Task: estimate the r2SCAN+SOC result for C₂₃H₂₂O₅ (P1, No. 1).
Answer: valence spin splitting 0.00 meV and conduction spin splitting 0.00 meV

Task: estimate the hybrid DFT (HSE06) result for Ge1 Ni2 O6 Sc1 (P1, No. 1).
Answer: calculated band gap 2.16 eV

Q: What does r2SCAN+rVV10 give for Gd1 Hg1 Rb1 Te3 (Cmcm, No. 63)?
A: The net magnetic moment is 0.00 μB/atom.

Task: estimate the DFT (r2SCAN) result for Sc4Zn2Ga5 (P2/m).
Answer: interband ε2 (3 eV) 15 and interband ε2 (5 eV) 10

Task: estimate the DFT (r2SCAN) result for Au1 Ru1 Y4 (C2/c, No. 15).
Answer: states at the Fermi level 0.87 per eV per atom

Q: What does r2SCAN+rVV10 give for CdS₂O₃·2H₂O (P2₁/c, No. 14)?
A: The hole mass (at 6° from a) is 4.3 m_e, the hole mass (along b) is 7.7 m_e and the hole mass (at 6° from the normal to the ab plane) is 30 m_e.

Task: estimate the hybrid DFT (HSE06) result for ordered ZnI₁.₅Br₀.₅ (Pmm2, No. 25).
Answer: calculated band gap 3.30 eV

Q: What does DFT (r2SCAN) give for LaRuPtGe2 (P4/nmm)?
A: The formation energy is -0.89 eV/atom.

Q: What does hybrid DFT (HSE06) give for Ba20 O48 Rh1 Ru11 (Pm, No. 6)?
A: The calculated least direct gap is 0.63 eV.

Task: estimate the r2SCAN+rVV10 result for Bi5 O9 Sr1 (P1, No. 1).
Answer: mean electron effective mass 12.00 m_e

Q: What does DFT (r2SCAN) give for Cu1 Pt1 Si2 Y1 (I4̄m2, No. 119) (remark: metallic, and in good metals electrons carry most of the heat)?
A: The bulk over shear modulus is 2.11, the longitudinal sound speed is 5.38 km/s, the transverse sound speed is 2.90 km/s, the mean sound speed is 3.24 km/s, the Debye temperature is 380 K and the minimum lattice thermal conductivity is 0.97 W/(m K).

Task: estimate the r2SCAN+rVV10 result for C₁₆H₁₄CuIN₂S₃ (P1̄, No. 2).
Answer: quadrupole coupling size (I) 442 MHz and highest NQR line (I) 127 MHz

Task: estimate the DFT (r2SCAN) result for HfZrCu6 (Pmm2).
Answer: mean Bader charge (Hf) 1.61 e, mean Bader charge (Zr) 1.59 e and mean Bader charge (Cu) -0.53 e

Task: estimate the DFT (r2SCAN) result for Ag12 Cu1 In3 (P4/mmm, No. 123).
Answer: formation energy -0.01 eV/atom

Q: What does DFT (r2SCAN) give for Zr3TaSi2 (Fmm2)?
A: The field gradient Vzz (Ta) is -4.71 ×10²¹ V/m², the field gradient's asymmetry (Ta) is 0.58, the quadrupole coupling size (Ta) is 361 MHz, the highest NQR line (Ta) is 74.7 MHz, the field gradient Vzz (Si) is 4.46 ×10²¹ V/m² and the field gradient's asymmetry (Si) is 0.01.

Q: What does DFT (r2SCAN) give for Ag1 Mg5 Y1 (Cmcm, No. 63)?
A: The mean Bader basin volume (Y) is 20.2 Å³, the mean Bader basin volume (Mg) is 18.5 Å³ and the mean Bader basin volume (Ag) is 46.7 Å³.